First-principles data

When interstitial H near the interface of SiO2 on the polar faces of 4H-SiC (1.5 Å into the amorphous SiO2 from interface 2, the C face, (000-1), of 4H-SiC against SiO2, bonded to 2 O at charge +1, bonded to 1 O at charge -1) is calculated with HSE06 (remark: one site in one model; the H stays a proton, with its electrons on the stack's own atoms; this method missed its lab check), the isotropic C-13 hyperfine coupling of the atom with the most spin at charge state 0 is 117.3 MHz.

When an O atom (bonded to 3 In and 1 Zn; 2.73 Å from the defect) at interstitial H (charge -1; as a hydroxyl; nearest metals In at 2.5 Å, Zn at 2.5 Å, In at 2.6 Å, In at 2.6 Å and Zn at 2.7 Å) in amorphous indium gallium zinc oxide with an atomic ratio of In:Ga:Zn = 2:1:1 is calculated with r²SCAN (remark: not checked against measurements; a learned potential made the glass; metals trap two of the electrons, and in HSE06 such forms are almost never as stable as charge +1; without the cell's charged background, about 0.2 eV higher per unit of positive charge; with the core hole its sign may differ), the ΔE_B(O 1s, initial state) with respect to the pristine-film O average is 0.00 eV and the O 1s binding energy shift in the initial-state approximation, relative to the same atom without the defect is -0.11 eV.

We ran HSE06 on self-trapped holes (a peroxide at charge +2) in amorphous In-Ga-Zn oxide (In:Ga:Zn = 3:2:1) (on atoms within a few Å of an O site at the top of the valence band, originally bonded to Ga at 1.96 Å, Zn at 1.97 Å, Zn at 2.04 Å, In at 2.32 Å, Fermi level at the conduction band minimum, against the perfect film) (remark: a learned potential made the glass; not checked against measurements, and a related check on crystals missed; a single hole may be bound too weakly; one site in one model) and found that its E^f (q = +1) is 1.65 eV.

We ran non-spin-polarized r2SCAN+rVV10//rev-vdW-DF2 in VASP on the reaction Ta(HF)NF* → TaNF* + HF* on ε-TaN(10-11) (remark: the same calculation in rev-vdW-DF2 missed its lab check; these minima needn't be the lowest) and found that its E_a (forward, from the last local minimum before the TS) is 0.160 eV and its reverse reaction barrier, E_b,rev, from the minimum reached by downhill relaxation from the TS to the product side is 0.357 eV.

We ran RPBE at r2SCAN's lattice on the B–C complex (B_C–C_i) in 4H-SiC (4H, q = -1, Cs symmetry) and found that its C–B bond length at the defect is 1.451 Å.

When an O atom (bonded to 1 In and 3 Zn; 2.68 Å from the defect) at an O vacancy (charge 0; the missing O was bonded to 1 In and 3 Zn; nearest metals Zn at 1.6 Å, In at 1.7 Å, Zn at 1.8 Å, Zn at 2.8 Å and Zn at 3.3 Å) in glassy InGaZnO4 is calculated with r²SCAN (remark: such values missed their lab check; a learned potential made the glass; includes a lasting rearrangement of the glass), the ¹⁷O quadrupole coupling C_Q (eQV_zz/h) is 3.60 MHz and the asymmetry parameter η of the electric field gradient tensor is 0.29.

We ran PBEsol on r2SCAN+rVV10 geometries on an unsupported (001) nanosheet comprising 6 cationic layers of t-HfO2 (P42/nmc) (indexed with a = 3.6 Å, b = 3.6 Å, c = 5.2 Å, coverage of 1 NH3 per 25 Å² on each surface) (remark: not checked against measurements; the film left that phase as it relaxed, and what it became depends on the search) and found that its slab energy in excess of the bulk crystal and free NH3 at 0 K, divided by the total area of both surfaces is 0.406 J/m^2, its energy above the monoclinic bulk (space group P21/c), with NH3 referenced to the free molecule at 0 K is 242.1 meV per cation and its integral adsorption energy per NH3, starting from the uncovered film (negative for exothermic uptake) is -1.647 eV.

When the reaction phenol → OPh* + H* (by O-H scission) on clean (110) surface of tungsten (lateral cell area 1.13 nm², under 10 Pa of gas) is calculated with transition-state theory on r2SCAN+rVV10 (remark: this method missed its lab check on sticking probabilities), the k_B T² d ln k/dT for the reaction from the adsorbed state at 250 °C is 0.20 eV, the log₁₀ of the Arrhenius prefactor for the surface reaction starting from the adsorbed state, in s⁻¹, at 250 °C is 13.0, the log10[k(250 °C)/s⁻¹] for the adsorbed precursor state reacting is 11.1, the log10 of the reverse rate constant in s⁻¹ at 250 °C is -0.7 and the log10 of the reaction probability at 250 °C is 0.0.

We ran r2SCAN on HSE06 geometries on Fe on the Ti site in anatase TiO2 (I4_1/amd) (charge +1, spin 3/2, about D2d symmetry, nucleus: O with 3 Ti at 1.93 to 1.98 Å, 3.87 Å from the atom with the most spin, mean of 8 alike) (remark: a lower, rearranged state exists; in a test radical the isotropic part was over 25% off the all-electron value) and found that its Fermi contact hyperfine coupling a_iso of ¹⁷O is -0.37 MHz and its ¹⁷O anisotropic HFCC A_aniso (A∥ = A_iso + 2A_aniso) is -0.35 MHz.

When the reaction CH3N(CH3)CH2C* → CH3N(CH3)CHC* + H* on Al/Ni-terminated NiAl(110) is calculated with harmonic transition-state theory on rev-vdW-DF2 (remark: this method missed its lab check on barriers), the lg(k_fwd/s⁻¹) at 200 °C is 6.3, the lg(k_fwd/s⁻¹) at 300 °C is 7.5, the lg(k_fwd/s⁻¹) at 400 °C is 8.3 and the log10 of the reverse rate constant in s⁻¹ at 300 °C, per site at unit coverages is 6.3.

When the reaction of the [Cu(H2O)4]⁺ cation with the SO3²⁻ dianion in water to produce [Cu(SO3)(H2O)]⁻ plus 3 H2O (ligand, in any protonation state: sulfite) is calculated with DLPNO-CCSD(T)/CBS//B3LYP-D4 plus ωB97M-V/SMD solvation with no outer waters (remark: the same calculation in ωB97M-V/SMD missed its lab check; the method's mean absolute error on like measurements is 9.5 log units), the log10 of the stability constant at 25 °C is 19.9.

When HfO2:C (Pca2₁, C on 3.12% of cation sites) (at zero stress, single quasirandom Hf31CO64 supercell without domain walls, tensor axes: 1 long axis, 3 along P (P = 0 in fluorite)) is calculated with HSE06 (remark: not checked against measurements), the C11 is 357 GPa, the C22 is 396 GPa, the C33 is 401 GPa, the C23 is 128 GPa, the C13 is 104 GPa and the C12 is 132 GPa.